DFT results

- MgPd2Sb in Fm-3m, compare: mixture: DFT-PBEsol V<sub>PBEsol</sub> 16.80 Å³/atom, energy of formation ΔE<sub>f</sub> (GGA-PBEsol) -0.613 eV per atom
- FeB-type HfSi in Pnma: DFT-r2SCAN minimum site-exchange energy of two unlike atoms 5.69 eV